First-principles data

At the transition-state theory on optB88-vdW//r2SCAN+rVV10 (no better than guessing on published processes) level, the initial uptake of bis(ethylcyclopentadienyl)ruthenium after the inhibitor butanal (100 Pa; a layer with a one-molecule gap in each cell wherever it stays) on clean Ru(0001) vs. SiOCH modelled as methylated a-SiO₂ with 2.8 Si-CH₃/nm² and 1.4 OH/nm² (partial pressure of the precursor: 10 Pa) (remark: r2SCAN+rVV10 missed its lab check on sticking probabilities; first steps on ideal surfaces, not a film's selectivity; one patch of a glass that a learned potential made; the slab may have a lower form; this approach missed its lab check on selectivity; uptake on Ru(0001) may be too high; uptake on SiOCH may be too high) shows a log10 of the Ru(0001)/SiOCH uptake rate ratio at 250 °C of 14.7 and a log10 of the Ru(0001)/SiOCH uptake rate ratio at 350 °C of 12.0.